First-principles data

Formula	System	Theory	Length of the newly formed Ge–O bond in the product [Å]	Length of the newly formed H–O bond in the product [Å]
α-cristobalite SiO2(101) with 4.9 single silanols per nm²	reaction O-GeCl3* + H2O → O-GeCl2(OH)* + HCl (co-reactant's ligand exchange; following O-H* + GeCl4 → O-GeCl3* + HCl; the grafted Ge is bonded to one O of the surface), 1.63 nm² cell	r2SCAN+rVV10	1.75	0.97